Formula	Symmetry	System	Functional	κl,avg (300 K, phonon BTE, r2SCAN) [W/mK]	Smallest principal value of the lattice thermal conductivity tensor at 300 K from the Boltzmann transport equation with r²SCAN [W/mK]	Anisotropy factor κ_lat(max)/κ_lat(min) at T = 300 K from the BTE with the r2SCAN meta-GGA	Mean relative phonon linewidth at 300 K (BTE, r2SCAN) [%]	Wave-like tunneling fraction of the lattice thermal conductivity at 300 K from the Boltzmann transport equation with r2SCAN [%]
ordered Mg0.25Zn0.75Sb	P2_1, monoclinic	temperature: 300	Boltzmann equation in r²SCAN	1.83	1.72	1.12	3.82	8.40